DFT results

crystal	system	theory	remark	result
amorphous-phase InGaZnO4	O atom (bonded to 1 In and 2 Ga; 3.51 Å from the defect) at an O vacancy (charge 0; the missing O was bonded to 2 In and 2 Zn; nearest metals In at 1.4 Å, Zn at 1.8 Å, In at 2.4 Å, Zn at 2.8 Å and In at 3.8 Å)	LAK on r2SCAN geometries	such values missed their lab check; a learned potential made the glass	quadrupole coupling C_Q of ¹⁷O 5.22 MHz
B-tantalum(V) oxide	Ta-site Re	DD-RSH-CAM	-	distance from the Re atom to its nearest neighbour, O (charge +2) 1.71 Å; displacement of the Re atom from the lattice site (charge +2) 0.07 Å; distance from the Re atom to its nearest neighbour, O (charge +1) 1.70 Å; displacement of the Re atom from the lattice site (charge +1) 0.07 Å; distance from the Re atom to its nearest neighbour, O (charge 0) 1.79 Å; displacement of the Re atom from the lattice site (charge 0) 0.10 Å